Computed values

- PmLiS2 (R-3m, No. 166): r²SCAN NN Li–S separation 2.78 Å, NN Pm–S separation 2.81 Å
- Mn2BrCl4 (Fdd2, No. 43): r2SCAN+U+rVV10 PDOS(EF) of manganese 3d orbitals per eV per atom of Mn 0.19, PDOS(EF) of bromine 4p orbitals per eV per atom of Br 0.25, PDOS(EF) of chlorine 3p orbitals per eV per atom of Cl 0.14
- AlSiPo (R-3m, No. 166): r2SCAN+rVV10 shifted to the HSE06 gap n(0) 3.10, electronic dielectric constant 9.58, refractive index at 589 nm 3.58, long-wavelength birefringence 0.186, birefringence value (Δn) at λ = 589 nm 0.223, energy at which direct absorption first reaches 1 per micrometre 2.19 eV
- Ta2SrLiO6F (Imma, No. 74): r2SCAN + SOC valence-band spin-splitting energy 0.00 meV, coefficient α of the SOC-induced valence-band spin splitting 0.00 eV Å, spin-splitting energy ΔE (CB) 0.00 meV, conduction band spin splitting parameter αc 0.00 eV Å
- hexagonal dicobalt germanide: r²SCAN PDOS(EF) of cobalt 3d orbitals per eV per atom of Co 0.80, PDOS(EF) of germanium 4s orbitals per eV per atom of Ge 0.025, PDOS(EF) of germanium 4p orbitals per eV per atom of Ge 0.14
- NpSr2K3O6 (C2/m, No. 12): r²SCAN average electron effective mass 15.00 m_0
- moly disulfide (MoS2) (P6_3/mmc, No. 194): r2SCAN+rVV10 crystal density 4.50 g cm⁻³; vs measured: density 4.9982 g/cm³ (molybdenite, 299 K, X-ray diffraction)
- tristrontium dinitride (Sr3N2) (R-3c, No. 167): r²SCAN energy separation between the two highest valence bands 0.00 eV